Q: What does WC+SOC give for a rock-salt hafnium mononitride(001) slab (d_slab = 6.8 Å)?
A: The N(E) within ~0.2 eV of E_F is 0.303 states/eV per atom.

Task: estimate the PBEsol+SOC result for trigonal W3Mo2C2P3 [P3m1, trigonal].
Answer: N(E) within ~0.4 eV of E_F 0.384 states/eV per atom

Q: What does r2SCAN+rVV10 give for a monoclinic iron sulfarsenide(010) slab [P21/c, monoclinic] (d_slab = 11.2 Å) (remark: doubtful)?
A: The conduction band minimum below the vacuum level is 4.75 eV.

Q: What does SCC-DFTB (tight binding) give for a rhombohedral elemental silver(11-20) slab [R-3m, rhombohedral] (d_slab = 7.1 Å)?
A: The N(E) within ~0.2 eV of E_F is 0.384 states/eV per atom.

Task: estimate the PBEsol result for a rock-salt rubidium fluoride(001) slab (d_slab = 16.8 Å).
Answer: ionization potential (IP) 5.75 eV

Task: estimate the r2SCAN+rVV10 result for a two-dimensional crystal of rhombohedral GeSb2STe3 [R3m, rhombohedral] (2L) (remark: doubtful).
Answer: conduction band minimum below the vacuum level 3.96 eV

Q: What does LDA give for a Li atom occupying a Mg lattice site in rhombohedral ordered Mg0.5Hg0.5S [R3m, rhombohedral] (1 of 7 replaced)?
A: The ΔE_sub is 1.56 eV.

Task: estimate the PBEsol result for hexagonal VMoN2 [P-6m2, hexagonal] (remark: doubtful: the average over energy may be far from the value at the Fermi level itself, and can even change the other way).
Answer: N(E) within ~0.4 eV of E_F 0.477 states/eV per atom

Q: What does r2SCAN give for a two-dimensional crystal of theophrastite (H2NiO2) (2L)?
A: The orientationally averaged effective hole mass (harmonic average) is 1.126 m₀ and the largest local spin magnetic moment μ_spin is 1.686 Bohr magnetons.

Task: estimate the LDA result for an orthorhombic SnSi2C3(100) slab [Imm2, orthorhombic] (d_slab = 9.7 Å).
Answer: ionization potential (IP) 5.39 eV

Task: estimate the PBE result for the (001) surface of CoNiGeSi [P21/m] (11.7 Å film).
Answer: work function φ 4.41 eV

Task: estimate the RPBE result for a monoclinic WMo6(001) slab [C2/m, monoclinic] (d_slab = 5.2 Å).
Answer: work function φ 3.08 eV

Q: What does SevenNet-0 (machine-learned potential) give for PrScAgZn [P4mm]?
A: The polycrystalline shear modulus in the Voigt-Reuss-Hill approximation is 16.24 GPa, the E_Hill is 44.57 GPa, the elastic modulus C11 is 72.62 GPa, the elastic modulus C12 is 49.95 GPa, the elastic modulus C13 is 49.43 GPa and the elastic modulus C33 is 79.74 GPa.

Task: estimate the r2SCAN result for Ba4Zr2HfTiO12 [I4mm].
Answer: mixing enthalpy with respect to P4mm Ba2ZrTiO6 and P4mm Ba2ZrHfO6 8.324 meV per atom

Task: estimate the PBE result for tetragonal Hg2ZnSeTe2 [I-4m2, tetragonal] (remark: doubtful).
Answer: polycrystalline shear modulus in the Voigt-Reuss-Hill approximation 15.25 GPa, E_Hill 40.55 GPa, elastic modulus C11 63.61 GPa, elastic modulus C12 21.81 GPa, elastic modulus C13 33.21 GPa and elastic modulus C33 52.35 GPa

Q: What does LDA give for a two-dimensional crystal of monoclinic TaMoSe4 [Cm, monoclinic] (3L)?
A: The N(E) within ~0.2 eV of E_F is 0.600 states/eV per atom.

Q: What does PBE give for a cubic La3Ga(111) slab [Pm-3m, cubic] (d_slab = 11.4 Å)?
A: The N(E) within ~0.2 eV of E_F is 1.216 states/eV per atom.

Q: What does PBEsol give for a monoclinic GaAlO3(100) slab [C2/m, monoclinic] (d_slab = 17.7 Å)?
A: The ionization potential (IP) is 7.11 eV.

Q: What does PBEsol give for monoclinic SnSi5Ge3C3 [Pm, monoclinic]?
A: The V/N is 16.2 Å³ per atom.

Q: What does PBEsol give for a neutral vacancy on the Ta sublattice (next to 1 C and 5 N) in monoclinic Ta3Nb3C2N4 [Cm, monoclinic] (relative to the pure elements, supercell of 36 atoms)?
A: The defect formation energy is 2.56 eV.

Task: estimate the PBEsol+D3(BJ) result for a two-dimensional crystal of monoclinic ordered MgBr0.5Cl1.5 [C2/m, monoclinic] (2L).
Answer: conduction band minimum below the vacuum level 2.71 eV

Task: estimate the rSCAN result for an Ag atom occupying a Mo lattice site in trigonal NbWMo [P3m1, trigonal] (11.1% Ag substitution).
Answer: N(E) within ~0.4 eV of E_F 0.604 states/eV per atom

Q: What does PBE+D3(BJ) give for monoclinic W3MoS2O6 [Cm, monoclinic]?
A: The m_e* is 0.75 m₀.

Task: estimate the r2SCAN result for a tetragonal GaAl2SbAs2(100) slab [I-4m2, tetragonal] (d_slab = 4.2 Å).
Answer: surface formation energy 0.58 J/m^2

Task: estimate the HSE06 result for a two-dimensional crystal of monoclinic ThTe2I2 [C2/m, monoclinic] (layer count 1).
Answer: calculated minimum direct band gap 2.267 eV

Q: What does PBEsol give for a L10 iron platinum(110) slab (d_slab = 5.7 Å)?
A: The net magnetic moment μ is 1.76 Bohr magnetons per atom.

Q: What does LDA give for a two-dimensional crystal of boron nitride?
A: The mean 2D Young's modulus is 282.2 N/m.

Q: What does MACE-MPA-0+D3(BJ) (machine-learned potential) give for a neutral Ti vacancy in TiPtSi [Pnma] (24-atom cell, from the pure elements)?
A: The defect formation energy is 3.44 eV.

Q: What does AM05 give for tetragonal Zn2SO [P4/mmm, tetragonal]?
A: The V/N is 12.9 Å³ per atom.

Q: What does r2SCAN+rVV10 give for trigonal In3GaTeSe3 [P3m1, trigonal]?
A: The calculated band gap is 0.38 eV.

Task: estimate the LDA result for rhombohedral GaInO3 [R-3, rhombohedral].
Answer: calculated band gap 1.67 eV
Experiment gives GaInO3 (β-Ga2O3 type, C2/m) a band gap of 3.3 eV (approximate).

Q: What does Stillinger-Weber (force field) give for orthorhombic Cd4Zn4S6TeSe [Fmm2, orthorhombic]?
A: The V/N is 23.6 Å³ per atom.